| crystal | space group | system | experiment | method | remark | calculated band gap [eV] |
|---|---|---|---|---|---|---|
| trigonal NaCuMnTe2 (sodium copper manganese telluride) | P3m1, #156 | - | - | PBEsol0 | - | 2.32 |
| Nd2CdHg | P4/mmm | 1 + 1 superlattice | - | r2SCAN+SOC | - | 0.00 |
| orthorhombic La2VWN4 (lanthanum vanadium tungsten nitride) | Pmma, #51 | (2,2) superlattice | - | HISS | - | 0.00 |
| PbAt2 | - | two-dimensional structure, 180°-twisted bilayer with At directly above non-interfacial At | - | HSE12 | - | 2.71 |
| Ti2SnC MAX phase | - | - | - | PBEsol+DMFT | - | 0.00 |
| Ti3V3MoFe | R3 | 1 + 1 superlattice | - | LAK | - | 0.00 |
| orthorhombic AlGaSSe2 | Imm2, #44 | (1,1) superlattice | - | HSE | - | 2.91 |
| hexagonal Hf2HgN (hafnium mercury nitride) | P6_3/mmc, #194 | - | - | HSE | - | 0.00 |
| monoclinic CoPdGe2 (cobalt palladium germanide) | P2_1/c, #14 | (2,2) superlattice | - | HSE | - | 0.00 |
| trigonal CdHgC2N4 | P-3m1, #164 | (3,3) superlattice | - | HSE | - | 2.15 |
| orthorhombic In2S (indium sulfide) | Cmcm, #63 | - | - | GGA-PBEsol | - | 0.00 |
| 2H-NbS2 | - | - | band gap 0 eV (2H, a metal, no gap) | HSE06+D3(BJ) | - | 0.00 |
| V4AlInC2 | P-3m1 | 2 + 2 superlattice | - | BEEF-vdW | - | 0.00 |
| rhombohedral ZnSiO3 | R3c, #161 | - | - | HSE | - | 5.78 |
| CuNiZn2Ge | P2/c | 2 + 2 superlattice | - | SOGGA11 | - | 0.00 |
| SnGeTe2 | - | two-dimensional structure, 2L, θ = 180°, Sn atop Ge | - | vdW-DF2 | - | 0.00 |
| rutile-type ZrO2 | - | - | ZrO2 (phase not stated): band gap 5.8 eV (gate oxide) | r²SCAN | - | 4.10 |
| tetragonal MgHgS2 (magnesium mercury sulfide) | I-42d, #122 | - | - | DD-r2SCANH | - | 2.61 |
| FeRhPt | I4mm | - | - | PBEsol+DMFT | not the ground state | 0.00 |
| monoclinic HfNbSi2C4 | Pm, #6 | (1,1) superlattice | - | HSE | - | 0.00 |
| hexagonal MgAlB4 (magnesium aluminum boride) | P6/mmm, #191 | (1,1) superlattice | MgAlB4 (phase not stated): band gap 0 eV (a metal, no gap) | HSE | - | 0.00 |
| tetragonal SnSi3 (tin silicide) | I-42d, #122 | - | - | LDA | - | 0.44 |
| monoclinic AuPO2 | Pm, #6 | - | - | PBEsol0 | - | 1.57 |
| rhombohedral MgCN2 | R-3m, #166 | - | - | LC-ωPBE | - | 10.49 |